| Compound | Symmetry | System | Theory | Remark | Result |
|---|---|---|---|---|---|
| Zr$_2$RuPt$_3$Si$_4$ | P$\bar{4}$m2 | point defect Ta$_{\mathrm{Zr}}$, 1 out of 8 | GGA-PBEsol | - | DOS near E$_F$ (about ±0.4 eV) 0.298 states/eV per atom |
| ordered Rb$_{0.4}$Na$_{0.6}$Br | C2/m | - | HSE06 hybrid DFT | - | theoretical minimum direct band gap 5.095 eV |
| Zn$_3$AlGa$_4$ | R$\bar{3}$m | - | HISS | - | DOS near E$_F$ (about ±0.4 eV) 0.270 states/eV per atom |
| Sc5CN4 | I4/m | (001) surface, 4.5 Å film | rev-vdW-DF2 | doubtful: it includes the strain energy of another functional's geometry | surface energy σ 1.51 J m⁻² |